Compound; Space group; System; Method; Average volume per atom [A^3/atom]
SnS2; I4/m, tetragonal; ε_[001] = -1.5%, uniaxial; SevenNet-0 (machine-learned potential); 28.5
Ti3Al3C5; P6_3/mmc, hexagonal; pressure: 5 GPa; PET-OMAD-S (machine-learned potential); 10.3
SnSSe; P6_3mc, hexagonal; -; optB88-vdW; 24.8
Zn2PbSn; Pm, monoclinic; +2% equibiaxial strain in (001); PBE; 23.3